Computed values

According to r2SCAN, the As_S defect in zinc blende BeS (doped with 3.7% arsenic) has a net spin magnetic moment per cell of 1 μB and a highest spin magnetic moment among all atomic sites of 0.186 μB. According to r2SCAN, the N_Ge defect in hexagonal-diamond Ge (space group P63/mmc) (-2% equibiaxial strain parallel to (0001), N doping level 25%) (remark: doubtful) has a net spin magnetic moment per cell of 0.133 μB and a highest spin magnetic moment among all atomic sites of 0.049 μB. At the PBEsol level, the v_O^{×} defect (site 5 of 8) in Al2O8TaV (space group Cm) (periodic cell with 36 atoms) shows a net spin magnetic moment per cell of 2 μB. According to HSE06, the Ga_Ge defect in a sheet of GeSb2Te4 (1 out of 4) (remark: doubtful) has a net spin magnetic moment per cell of 0.498 μB and a highest spin magnetic moment among all atomic sites of 0.082 μB. At the PBE level, the V_B^{×} defect in BN (space group Fmm2) (periodic cell with 24 atoms) (remark: doubtful: the moment doesn't fit the electron count, so bands are partly filled on this k-mesh) shows a net spin magnetic moment per cell of 2.544 μB and a highest spin magnetic moment among all atomic sites of 0.311 μB. According to PBE, the Fe_Zn defect (site 2 of 3) in CdO2Zn (space group P3m1) (1 out of 9) (remark: doubtful: the moment doesn't fit the electron count, so bands are partly filled on this k-mesh) has a net spin magnetic moment per cell of 4.875 μB and a highest spin magnetic moment among all atomic sites of 3.519 μB. According to r2SCAN+D3(BJ), the V_Cs^{×} defect (13-fold site) in Au6Cs4S5 (space group P31m) (periodic cell with 30 atoms) has a net spin magnetic moment per cell of 1 μB and a highest spin magnetic moment among all atomic sites of 0.133 μB. According to PBEsol, a neutral H interstitial in sulvanite-type Cu3TaS4 (space group P-43m) (32-atom cell) has a net spin magnetic moment per cell of 1 μB and a highest spin magnetic moment among all atomic sites of 0.312 μB.